Calculated properties

Compound; Space group; System; Method; Unit-cell parameter a [Å]; Lattice constant c [Å]; Theoretical density [g/cc]; Average distance from each atom to its closest neighbor [Å]; Minimum first-shell coordination distance d_min of Al [Å]; Maximum first-shell Al–neighbour separation r_max [Å]
GaAl3N4; P-4m2; -2.4% biaxial strain in the (110) plane; r²SCAN; 3.116; 8.576; 4.127; 1.883; 1.873; 1.881